According to PBE, the (100) surface of Ti2IrNiGe2 in Pmn21 (5.8 Å film) has a density of states within about 0.2 eV of the Fermi energy of 0.722 states/eV per atom.
According to r2SCAN, a (110) film of RuZr (about 11 Å thick) has a density of states within about 0.2 eV of the Fermi energy of 0.634 states/eV per atom.